{"compound": "UNp2HfN4 (uranium neptunium hafnium nitride)", "space_group": "P2/m, #10", "method": "r2SCAN meta-GGA", "electrons per atom (filled shells, U 6d)": 2.0, "band centre from the Fermi level (filled shells, U 6d) [eV]": -3.75, "electrons per atom (filled shells, U 5f)": 2.7, "band centre from the Fermi level (filled shells, U 5f) [eV]": -1.47, "electrons per atom (filled shells, Np 6d)": 1.9, "band centre from the Fermi level (filled shells, Np 6d) [eV]": -3.10}
{"compound": "BaPtGe2 (barium platinum germanide)", "space_group": "Cmcm, #63", "method": "r2SCAN meta-GGA", "electrons per atom (filled shells, Ba 5p)": 6.0, "band centre from the Fermi level (filled shells, Ba 5p) [eV]": -13.21, "electrons per atom (filled shells, Pt 5d)": 9.0, "band centre from the Fermi level (filled shells, Pt 5d) [eV]": -3.57, "electrons per atom (filled shells, Ge 4s)": 1.6, "band centre from the Fermi level (filled shells, Ge 4s) [eV]": -8.37}
{"compound": "Ba4PtSi3 (barium platinum silicide)", "space_group": "Pmm2, #25", "method": "r2SCAN meta-GGA", "electrons per atom (filled shells, Ba 5p)": 6.0, "band centre from the Fermi level (filled shells, Ba 5p) [eV]": -14.19, "electrons per atom (filled shells, Pt 5d)": 9.3, "band centre from the Fermi level (filled shells, Pt 5d) [eV]": -3.39, "electrons per atom (filled shells, Si 3p)": 3.6, "band centre from the Fermi level (filled shells, Si 3p) [eV]": -2.30}
{"compound": "Y3IrS2 (yttrium iridium sulfide)", "space_group": "I4/mmm, #139", "method": "r2SCAN meta-GGA", "electrons per atom (filled shells, Y 4d)": 2.0, "band centre from the Fermi level (filled shells, Y 4d) [eV]": -3.47, "electrons per atom (filled shells, Ir 5d)": 8.2, "band centre from the Fermi level (filled shells, Ir 5d) [eV]": -2.66, "electrons per atom (filled shells, S 3p)": 4.7, "band centre from the Fermi level (filled shells, S 3p) [eV]": -5.05}
{"compound": "Hf2PdCu3Al2 intermetallic", "space_group": "P3m1, #156", "method": "r2SCAN meta-GGA", "electrons per atom (filled shells, Al 3p)": 2.6, "band centre from the Fermi level (filled shells, Al 3p) [eV]": -3.18}
{"compound": "La2Pt3AuSn4 intermetallic", "space_group": "P-4m2, #115", "method": "r2SCAN meta-GGA", "electrons per atom (filled shells, La 5d)": 2.1, "band centre from the Fermi level (filled shells, La 5d) [eV]": -2.37, "electrons per atom (filled shells, La 4f)": 0.2, "band centre from the Fermi level (filled shells, La 4f) [eV]": -1.76, "electrons per atom (filled shells, Pt 5d)": 9.1, "band centre from the Fermi level (filled shells, Pt 5d) [eV]": -3.57}
{"compound": "BaSrLaWO6", "space_group": "P222", "method": "r2SCAN+U", "electrons per atom (filled shells, Ba 5p)": 5.9, "band centre from the valence band top (filled shells, Ba 5p) [eV]": -13.21, "electrons per atom (filled shells, La 5d)": 1.3, "band centre from the valence band top (filled shells, La 5d) [eV]": -4.51, "electrons per atom (filled shells, La 4f)": 0.3, "band centre from the valence band top (filled shells, La 4f) [eV]": -3.54}
{"compound": "Mn2RhPt5 intermetallic", "space_group": "Pbam, #55", "method": "r2SCAN meta-GGA", "electrons per atom (filled shells, Mn 3d)": 5.5, "band centre from the Fermi level (filled shells, Mn 3d) [eV]": -2.78, "electrons per atom (filled shells, Rh 4d)": 8.3, "band centre from the Fermi level (filled shells, Rh 4d) [eV]": -2.46, "electrons per atom (filled shells, Pt 5d)": 9.0, "band centre from the Fermi level (filled shells, Pt 5d) [eV]": -3.54}
{"compound": "Mg14NiSn intermetallic", "space_group": "P-6m2, #187", "method": "r2SCAN meta-GGA", "electrons per atom (filled shells, Ni 3d)": 9.1, "band centre from the Fermi level (filled shells, Ni 3d) [eV]": -1.28, "electrons per atom (filled shells, Sn 5s)": 1.8, "band centre from the Fermi level (filled shells, Sn 5s) [eV]": -7.60, "electrons per atom (filled shells, Sn 5p)": 4.2, "band centre from the Fermi level (filled shells, Sn 5p) [eV]": -3.03}
{"compound": "CoPdSb4 (cobalt palladium antimonide)", "space_group": "P2/m, #10", "method": "r2SCAN meta-GGA", "electrons per atom (filled shells, Co 3d)": 8.0, "band centre from the Fermi level (filled shells, Co 3d) [eV]": -1.72, "electrons per atom (filled shells, Pd 4d)": 9.2, "band centre from the Fermi level (filled shells, Pd 4d) [eV]": -3.89, "electrons per atom (filled shells, Sb 5s)": 1.7, "band centre from the Fermi level (filled shells, Sb 5s) [eV]": -9.34}
{"compound": "TaSn2", "space_group": "Fddd", "method": "r2SCAN meta-GGA", "electrons per atom (filled shells, Ta 5d)": 4.2, "band centre from the Fermi level (filled shells, Ta 5d) [eV]": -2.25, "electrons per atom (filled shells, Sn 5s)": 1.4, "band centre from the Fermi level (filled shells, Sn 5s) [eV]": -7.32, "electrons per atom (filled shells, Sn 5p)": 2.6, "band centre from the Fermi level (filled shells, Sn 5p) [eV]": -3.10}
{"compound": "Sr2Cu4ZnGe3 (strontium copper zinc germanide)", "space_group": "P-4m2, #115", "method": "r2SCAN meta-GGA", "electrons per atom (filled shells, Ge 4p)": 3.7, "band centre from the Fermi level (filled shells, Ge 4p) [eV]": -2.66}
{"compound": "GaTeS3", "space_group": "P21/c, #14", "method": "r2SCAN+rVV10", "electrons per atom (filled shells, S 3p)": 4.5, "band centre from the valence band top (filled shells, S 3p) [eV]": -2.49}
{"compound": "Rb3CmP2S8", "space_group": "P21", "method": "r2SCAN+rVV10", "electrons per atom (filled shells, Rb 4p)": 6.0, "band centre from the valence band top (filled shells, Rb 4p) [eV]": -10.26, "electrons per atom (filled shells, Cm 6d)": 1.9, "electrons per atom (filled shells, Cm 5f)": 7.1, "band centre from the valence band top (filled shells, Cm 5f) [eV]": -2.60, "electrons per atom (filled shells, P 3p)": 2.8}
{"compound": "La2Au2In intermetallic", "space_group": "P4/mbm, #127", "method": "r2SCAN meta-GGA", "electrons per atom (filled shells, In 5s)": 1.3, "band centre from the Fermi level (filled shells, In 5s) [eV]": -5.23, "electrons per atom (filled shells, In 5p)": 2.2, "band centre from the Fermi level (filled shells, In 5p) [eV]": -1.76}
{"compound": "Ca2Ag3Ge (calcium silver germanide)", "space_group": "Fmmm, #69", "method": "r2SCAN meta-GGA", "electrons per atom (filled shells, Ag 4d)": 9.9, "band centre from the Fermi level (filled shells, Ag 4d) [eV]": -4.91, "electrons per atom (filled shells, Ge 4s)": 1.7, "band centre from the Fermi level (filled shells, Ge 4s) [eV]": -8.22, "electrons per atom (filled shells, Ge 4p)": 3.8, "band centre from the Fermi level (filled shells, Ge 4p) [eV]": -2.02}
{"compound": "ZnCr2(SeO3)4", "space_group": "Pc", "method": "r2SCAN+U", "electrons per atom (filled shells, Zn 3d)": 9.9, "band centre from the valence band top (filled shells, Zn 3d) [eV]": -5.40, "electrons per atom (filled shells, Cr 3d)": 4.0, "band centre from the valence band top (filled shells, Cr 3d) [eV]": -2.37, "electrons per atom (filled shells, Se 4p)": 2.1, "band centre from the valence band top (filled shells, Se 4p) [eV]": -5.56}
{"compound": "K2Cr2GeSe6", "space_group": "C2/m, #12", "method": "r2SCAN+rVV10", "electrons per atom (filled shells, K 3p)": 6.0, "band centre from the valence band top (filled shells, K 3p) [eV]": -14.06, "electrons per atom (filled shells, Cr 3d)": 4.7, "band centre from the valence band top (filled shells, Cr 3d) [eV]": -1.91, "electrons per atom (filled shells, Ge 4s)": 1.4, "band centre from the valence band top (filled shells, Ge 4s) [eV]": -8.81}
{"compound": "K3Tl3SnO8 (potassium thallium tin oxide)", "space_group": "R-3m, #166", "method": "r2SCAN meta-GGA", "electrons per atom (filled shells, K 3p)": 5.9, "band centre from the valence band top (filled shells, K 3p) [eV]": -12.13, "electrons per atom (filled shells, Tl 6s)": 0.8, "band centre from the valence band top (filled shells, Tl 6s) [eV]": -4.91, "electrons per atom (filled shells, Tl 6p)": 0.7, "band centre from the valence band top (filled shells, Tl 6p) [eV]": -2.48}
{"compound": "ScZrPd2 intermetallic", "space_group": "P4/mmm, #123", "method": "r2SCAN meta-GGA", "electrons per atom (filled shells, Sc 3d)": 1.7, "band centre from the Fermi level (filled shells, Sc 3d) [eV]": -2.45, "electrons per atom (filled shells, Zr 4d)": 2.9, "band centre from the Fermi level (filled shells, Zr 4d) [eV]": -2.49, "electrons per atom (filled shells, Pd 4d)": 9.2, "band centre from the Fermi level (filled shells, Pd 4d) [eV]": -3.80}
{"compound": "Tl2CuHgCl5", "space_group": "Cmc21", "method": "r2SCAN+rVV10", "electrons per atom (filled shells, Tl 6s)": 1.9, "band centre from the valence band top (filled shells, Tl 6s) [eV]": -4.49, "electrons per atom (filled shells, Tl 6p)": 0.8, "electrons per atom (filled shells, Cu 3d)": 9.8, "band centre from the valence band top (filled shells, Cu 3d) [eV]": -0.73, "electrons per atom (filled shells, Hg 5d)": 10}
{"compound": "C5NCl5", "space_group": "Pc, #7", "method": "r2SCAN+rVV10", "electrons per atom (filled shells, C 2p)": 2.3, "band centre from the valence band top (filled shells, C 2p) [eV]": -5.51, "electrons per atom (filled shells, N 2p)": 3.5, "band centre from the valence band top (filled shells, N 2p) [eV]": -3.88, "electrons per atom (filled shells, Cl 3p)": 5.0, "band centre from the valence band top (filled shells, Cl 3p) [eV]": -3.00}
{"compound": "U3Cu3Sn4 intermetallic", "space_group": "I-43d, #220", "method": "r2SCAN meta-GGA", "electrons per atom (filled shells, U 6d)": 2.9, "band centre from the Fermi level (filled shells, U 6d) [eV]": -2.61, "electrons per atom (filled shells, U 5f)": 2.9, "band centre from the Fermi level (filled shells, U 5f) [eV]": -0.59, "electrons per atom (filled shells, Cu 3d)": 9.6, "band centre from the Fermi level (filled shells, Cu 3d) [eV]": -3.54}
{"compound": "La2Pd3CuSn4 intermetallic", "space_group": "P-4m2, #115", "method": "r2SCAN meta-GGA", "electrons per atom (filled shells, Cu 3d)": 9.7, "band centre from the Fermi level (filled shells, Cu 3d) [eV]": -3.01, "electrons per atom (filled shells, Sn 5s)": 1.4, "band centre from the Fermi level (filled shells, Sn 5s) [eV]": -7.65, "electrons per atom (filled shells, Sn 5p)": 2.8, "band centre from the Fermi level (filled shells, Sn 5p) [eV]": -2.82}